Calculated properties

- tetragonal ZrTa2Fe3 (P4/mmm, No. 123): DFT-PBEsol net moment 0.32 μB/atom
- tetragonal Zr3Pd2In (P4/mmm, No. 123): DFT-HSE06 density of states within about 0.4 eV of the Fermi level 0.702 states/eV per atom
- orthorhombic Ga3Al2P4Sb (Imm2, No. 44): DFT-r2SCAN volume 21.9 Å³/atom
- MgPdGa, thin film exposing the (10-10) face, approximately 8 Å thick, indexed in the ordered unit cell, with Al on the outermost Ga sites: DFT-HSE06 density of states within about 0.2 eV of the Fermi level 0.335 states/eV per atom
- tetragonal RuCu2Al3 (P4/mmm, No. 123), neutral carbon at an interstitial site (C_i), 24-site supercell, all Δμ = 0 relative to the elemental phases: optB88-vdW (remark: doubtful: it includes the strain energy of another functional's geometry) defect formation energy 2.85 eV
- orthorhombic EuI2 (Pnma, No. 62), (001) surface, d_slab = 8.2 Å: DFT-PBEsol electron affinity 3.19 eV
- monoclinic ordered Mg0.5Cd0.5Te (C2/m, No. 12), neutral antisite cadmium on the tellurium sublattice (Cd_Te) (next to 4 Cd and 2 Mg), supercell of 48 atoms: r2SCAN+SOC density of states within about 0.4 eV of the Fermi level 0.104 states/eV per atom
- ScZrRuCo (F-43m), (110) surface, 11.2 Å film: DFT-r2SCAN work function 4.06 eV
- ilmenite-type CaSnO3, (10-11) surface, d_slab = 18.2 Å: r2SCAN+rVV10+SOC surface energy 1.64 J/m2
- LaY3Sb3Bi (Immm): DFT-HSE06 (remark: doubtful: the average over energy may be far from the value at the Fermi level itself, and can even change the other way) density of states within about 0.4 eV of the Fermi level 0.093 states/eV per atom
- rhombohedral HgIn4P4S (R3m, No. 160), germanium on the indium site (Ge_In) (site 2 of 4), 1/16 substitution: DFT-HSE06 computed widest gap near the Fermi level 0.821 eV, computed gap between filled and empty levels 0.000 eV
- orthorhombic Ti2NbCo6Al3 (Pmm2, No. 25), tantalum on the titanium site (Ta_Ti) (next to 4 Al and 8 Co), 1/8 substitution: PET-OMat-S (machine-learned potential) substitution energy 0.91 eV
- D022 TaAl3, manganese on the tantalum site (Mn_Ta), 11.1% Mn-doped: DFT (LDA) density of states within about 0.4 eV of the Fermi level 0.220 states/eV per atom, spin polarisation near the Fermi level 5.28 %, net spin moment of the cell 1.816 μB, largest spin moment on one atom 1.872 μB
- Ca2Au2AsSb (P3m1): SevenNet-0 (machine-learned potential) lowest optical phonon at the zone centre (negative if imaginary) 39.65 cm⁻¹
- Ni3Sn-type Ti3In: optB88-vdW density of states within about 0.4 eV of the Fermi level 1.297 states/eV per atom
- monoclinic Ga3BN2As2 (Cm, No. 8): DFT (LDA) density of states within about 0.4 eV of the Fermi level 0.062 states/eV per atom